Computed values

[r2SCAN] ordered Ge2.5Si0.5N4 (space group F-43m, No. 216), biaxially strained by +1.5% in the (111) plane: strain energy = 8.666 meV/atom, ⟨σ∥⟩ (tension positive) = 9.335 GPa
[PET-OMAD-S (machine-learned potential)] AlAs3Ga3P (space group Pmm2, No. 25), biaxially strained by -1.5% in the (001) plane: strain energy = 3.292 meV/atom, ⟨σ∥⟩ (tension positive) = -1.616 GPa
[PBEsol+D3(BJ)] cubic BP, strained +3% in shear between [110] and [001]: strain energy = 6.170 meV/atom, τ = 5.827 GPa
[LDA] HgZn5S4Te2 (space group R3), +1.5% shear strain between [11-20] and [0001]: strain energy = 0.311 meV/atom, τ = 0.300 GPa
[r²SCAN+D3(BJ)] Cs2MoO2S2 (space group C2/c), -2.4% biaxial strain in the (001) plane: strain energy = 4.226 meV/atom, ⟨σ∥⟩ (tension positive) = -1.068 GPa
[r2SCAN] barium selenide (BaSe3) (space group P-421m, No. 113), ε = +3.6% along [100], all other strain components zero: strain energy = 5.946 meV/atom, longitudinal stress in uniaxial tension (+) or compression (−) = 1.744 GPa
[r2SCAN] Cd2GeSe4 (space group I-42m), +2.4% biaxial strain in the (001) plane, other dimensions held: strain energy = 6.060 meV/atom, ⟨σ∥⟩ (tension positive) = 1.352 GPa
[EAM (force field)] TaFePtPd (space group I-4m2), -2% biaxial strain in the (001) plane (remark: doubtful: it relaxed to a cell whose proportions differ from the given one's by over 8%): strain energy = 3.984 meV/atom, ⟨σ∥⟩ (tension positive) = -2.297 GPa